NpSc<sub>3</sub>Rb<sub>3</sub>S<sub>8</sub> (R-3m); r²SCAN+rVV10; electron mass m* in the basal (ab) plane 2.4 m_e
CoBiBaO<sub>4</sub> (P-1); r²SCAN+U; ⟨q<sub>Bader</sub>⟩(Ba) 1.63 e; ⟨q<sub>Bader</sub>⟩(Bi) 1.73 e; ⟨q<sub>Bader</sub>⟩(Co) 1.59 e; ⟨q<sub>Bader</sub>⟩(O) -1.24 e
Sc<sub>2</sub>BaSe<sub>4</sub> (Cmcm); r²SCAN+rVV10; m*<sub>DOS</sub> (electrons) 0.60 m_e; effective density of states in the conduction band at 300 K 1.2e+19 cm^-3; energy separation between the two lowest conduction bands 0.18 eV; hole mass 0.79 m_e; density of states effective mass of holes 0.96 m_e; effective valence band density of states (300 K) 2.3e+19 cm^-3
Li<sub>2</sub>SnB<sub>2</sub>O<sub>6</sub> (P-3); r²SCAN + spin-orbit coupling; spin splitting of the valence band 0.00 meV; spin-splitting parameter α of the valence band 0.00 eV Å; conduction-electron spin splitting 0.00 meV; linear spin-splitting coefficient of the conduction band 0.00 eV Å